{"formula": "WMo2O6", "sg": "P3m1, no. 156", "xc": "rev-vdW-DF2", "directionally averaged hole effective mass (harmonic mean) [m_e]": 0.509}
{"formula": "boron nitride", "sg": "P63/mmc, no. 194", "case": "(0001)-plane biaxial strain: +0.5%", "xc": "rVV10", "remark": "doubtful", "directionally averaged hole effective mass (harmonic mean) [m_e]": 1.185}
{"formula": "Sc3AlO6", "sg": "Cm, no. 8", "case": "+1.6% axial strain in the [010] direction", "xc": "PBE", "remark": "doubtful", "directionally averaged hole effective mass (harmonic mean) [m_e]": 1.380}
{"formula": "magnesium monoxide", "case": "(001)-plane biaxial strain: +2%", "xc": "r²SCAN", "directionally averaged hole effective mass (harmonic mean) [m_e]": 0.879, "strain energy per atom [meV per atom]": 7.244, "average in-plane normal stress (+ tensile, − compressive) [GPa]": 6.308}
{"formula": "PbGa2O4", "sg": "Cc", "xc": "GLLB-SC", "remark": "doubtful", "directionally averaged hole effective mass (harmonic mean) [m_e]": 2.344}
{"formula": "lithium tetrathioantimonate", "sg": "I-43m, no. 217", "xc": "AM05", "directionally averaged hole effective mass (harmonic mean) [m_e]": 0.693}
{"formula": "Ba2ZrTiO6", "sg": "Pmm2, no. 25", "case": "-2.25% (001) biaxial strain, out-of-plane dimension fixed", "xc": "PBE", "remark": "doubtful", "directionally averaged hole effective mass (harmonic mean) [m_e]": 1.293, "strain energy per atom [meV per atom]": 18.42}
{"formula": "AlH3", "sg": "R-3c", "case": "-2.4% biaxial strain in the (0001) plane", "xc": "r²SCAN", "remark": "doubtful", "directionally averaged hole effective mass (harmonic mean) [m_e]": 1.502}
{"formula": "ZrO2", "sg": "Pbcn", "case": "on the lattice of TiO2", "xc": "PBEsol", "remark": "doubtful", "directionally averaged hole effective mass (harmonic mean) [m_e]": 1.003}
{"formula": "cubic perovskite yttrium monoaluminate", "sg": "Pm-3m, no. 221", "xc": "WC", "directionally averaged hole effective mass (harmonic mean) [m_e]": 0.741}
{"formula": "laffittite (AgHgAsS3)", "case": "(001)-plane biaxial strain: -0.5%", "xc": "mBJ", "directionally averaged hole effective mass (harmonic mean) [m_e]": 1.320}
{"formula": "zinc aluminate", "sg": "Pnma, no. 62", "xc": "PBE", "directionally averaged hole effective mass (harmonic mean) [m_e]": 1.644}
{"formula": "Sr2HfTiO6", "sg": "P4/mmm, no. 123", "case": "under an applied pressure of 4 GPa", "xc": "PBE", "remark": "doubtful", "directionally averaged hole effective mass (harmonic mean) [m_e]": 1.200}
{"formula": "KLaZr2O6", "sg": "Amm2, no. 38", "xc": "r²SCAN", "directionally averaged hole effective mass (harmonic mean) [m_e]": 1.406}
{"formula": "Cs2PbGeI6", "sg": "P4/mmm, no. 123", "case": "under an applied pressure of 3 GPa", "xc": "PBE", "directionally averaged hole effective mass (harmonic mean) [m_e]": 0.051}
{"formula": "SnSi4C5", "sg": "R3m, no. 160", "xc": "PBEsol", "directionally averaged hole effective mass (harmonic mean) [m_e]": 0.582}
{"formula": "Si3P4", "sg": "P31c, no. 159", "xc": "PBEsol", "directionally averaged hole effective mass (harmonic mean) [m_e]": 1.413, "G_Hill [GPa]": 34.11, "Hill Young's modulus E_H [GPa]": 87.05, "elastic tensor component C11 [GPa]": 116.3, "elastic tensor component C12 [GPa]": 44.91}
{"formula": "BeBrCl", "sg": "Ima2, no. 46", "xc": "r2SCAN+D3(BJ)", "remark": "doubtful", "directionally averaged hole effective mass (harmonic mean) [m_e]": 3.333}
{"formula": "SnPtS4", "sg": "P-3m1, no. 164", "xc": "rev-vdW-DF2", "directionally averaged hole effective mass (harmonic mean) [m_e]": 1.151}
{"formula": "Pb3GeTe4", "sg": "Cm, no. 8", "case": "under an applied pressure of 3 GPa", "xc": "rev-vdW-DF2", "directionally averaged hole effective mass (harmonic mean) [m_e]": 0.123}
{"formula": "Mg2ZrSnO6", "sg": "P4/mmm, no. 123", "xc": "WC", "remark": "doubtful", "directionally averaged hole effective mass (harmonic mean) [m_e]": 1.669}
{"formula": "GaAlN2", "sg": "Pmn21, no. 31", "case": "(100)-plane biaxial strain: -3%", "xc": "GLLB-SC", "directionally averaged hole effective mass (harmonic mean) [m_e]": 0.662}
{"formula": "lithium scandium tetrafluoride", "sg": "R-3m, no. 166", "xc": "PBEsol", "remark": "doubtful", "directionally averaged hole effective mass (harmonic mean) [m_e]": 2.425}
{"formula": "KLiSnN2", "sg": "P-4m2, no. 115", "case": "(100)-plane biaxial strain: -0.5%", "xc": "PBEsol", "directionally averaged hole effective mass (harmonic mean) [m_e]": 1.848, "strain energy per atom [meV per atom]": 0.428, "average in-plane normal stress (+ tensile, − compressive) [GPa]": -0.622}